First-principles data

PET-MAD-S 1.6 (machine-learned potential) gives PbMgSe<sub>2</sub> (lead magnesium selenide) (space group P3m1) an average volume per atom of 32.2 Å³ per atom.
rev-vdW-DF2 predicts that VFeN<sub>2</sub>Br<sub>2</sub> (space group P-6m2) has a lattice constant a of 3.255 Å, a lattice constant c of 10.89 Å, a theoretical density of 4.896 g/cm³ and a mean NN distance of 2.102 Å.
MACE-MPA-0 (machine-learned potential) gives the Pt-Cu-Sn compound PtCu<sub>5</sub>Sn<sub>6</sub> (space group C2/m) (+3% isotropic strain within the (001) plane) an average volume per atom of 20.3 Å³ per atom.
GGA-PBEsol predicts that ordered Ba<sub>0.5</sub>Ca<sub>0.5</sub>HfO<sub>3</sub> (space group Pm) has a m<sub>e</sub>* of 0.56 m0.
GW (G₀W₀@PBEsol) predicts that ordered Sn<sub>0.5</sub>Ge<sub>0.5</sub>Se (space group Pmc2<sub>1</sub>) (-0.75% isotropic strain within the (001) plane) has a calculated VBM–CBM gap of 0.73 eV.
r²SCAN+rVV10 gives TaHf<sub>2</sub>S<sub>3</sub>Se<sub>3</sub> (space group P3m1) (-3.6% isotropic strain within the (0001) plane) a mean density of states in a window of roughly ±0.2 eV centred on E<sub>F</sub> of 0.263 states/eV per atom.
GGA-PBE predicts that the W-Ag compound W<sub>4</sub>Ag<sub>3</sub> (space group Fmm2) (-1.5% [001] uniaxial strain) has a mean density of states in a window of roughly ±0.2 eV centred on E<sub>F</sub> of 0.601 states/eV per atom, a strain energy of 2.341 meV/atom and a tension-positive uniaxial stress of -3.065 GPa.
GGA-PBEsol predicts that Cu<sub>3</sub>Te<sub>2</sub> (copper telluride) (space group P4mm) has a lattice constant a of 3.994 Å, a lattice constant c of 5.904 Å, a theoretical density of 7.862 g/cm³, a mean NN distance of 2.603 Å, a shortest Cu nearest-neighbour distance of 2.583 Å and a longest Cu bond length in the first coordination shell of 2.829 Å.
PET-OMat-S (machine-learned potential) predicts that Al<sub>2</sub>InSb<sub>2</sub>As (space group Imm2) has a ΔH<sub>f</sub> of -0.21 eV atom⁻¹.
MACE-MPA-0 (machine-learned potential) predicts that CaSrSn2O6 (space group P4/mmm) has a compression modulus of 146 GPa.
LDA gives Mo<sub>2</sub>CSi (space group R-3m) a mean density of states in a window of roughly ±0.2 eV centred on E<sub>F</sub> of 0.723 states/eV per atom and an avg. Fermi velocity v<sub>F</sub> of 4.123 10⁵ m/s.
WC predicts that MnCu3 (space group P4/mmm) (remark: not the ground state) has a mean density of states in a window of roughly ±0.2 eV centred on E<sub>F</sub> of 0.546 states/eV per atom, an avg. Fermi velocity v<sub>F</sub> of 4.921 10⁵ m/s, a spin polarization P close to the Fermi level of -44.95 % and a largest atomic spin magnetic moment of 3.289 μB.
rigid-ion Morse (force field) gives Sr2ZrTiO6 (space group I4/m) (+3% biaxial strain in the (110) plane) an average volume per atom of 13.6 Å³ per atom.
GGA-PBE predicts that YSc<sub>2</sub>GaN<sub>4</sub> (yttrium scandium gallium nitride) (space group P4/mmm) has a compression modulus of 175 GPa.
mBJ gives Pb8S3Se5 (space group Pm) (+1.6% biaxial strain in the (001) plane) (remark: doubtful) a m<sub>e</sub>* of 0.20 m0.
PBE0@PBE predicts that LuLaSi<sub>2</sub>O<sub>7</sub> (space group C2) (+6.75% [100]/[010] shear strain) has a calculated minimum direct band gap of 7.526 eV.
revTPSS predicts that ZrHfCN (space group R3m) (-2.4% isotropic strain within the (0001) plane) has a calculated VBM–CBM gap of 0.00 eV.
PBE+D3(BJ) gives tetragonal bismuth(III) oxyiodide (space group P4/nmm) (-0.8% isotropic strain within the (001) plane) a strain energy of 1.361 meV/atom and a mean biaxial stress (tension positive) of -1.042 GPa.
GGA-PBE gives the Y-Pt-Ga compound YPt<sub>2</sub>Ga<sub>2</sub> (space group I4/mmm) (-1.5% isotropic strain within the (110) plane) an out-of-plane strain ε<sub>⊥</sub> for the (110) orientation of 3.136 %.
AM05 predicts that Mg2SnCdSe4 (space group P4/mmm) (remark: doubtful: it includes the strain energy of another functional's geometry) has a ΔH<sub>f</sub> of -0.78 eV atom⁻¹.
GW (G₀W₀@PBEsol) gives layered lithium cobalt dioxide a calculated VBM–CBM gap of 1.68 eV.
GGA-PBE predicts that a freestanding sheet of LuLaTe<sub>6</sub> (lutetium lanthanum telluride) (ε<sub>biax</sub> = +0.75% in plane) has a mean NN distance of 3.156 Å, a thickness d from the bottommost to the topmost atom of 9.275 Å, a shortest Te nearest-neighbour distance of 3.106 Å and a longest Te bond length in the first coordination shell of 3.414 Å.
Stillinger-Weber (force field) predicts that ordered Hg<sub>0.5</sub>Zn<sub>0.5</sub>Se (space group R3m) has an average volume per atom of 25.3 Å³ per atom.
GGA-PBEsol gives Zn3Mg3N4 (space group P2/m) a harmonic mean of the directional hole effective masses of 0.368 m0.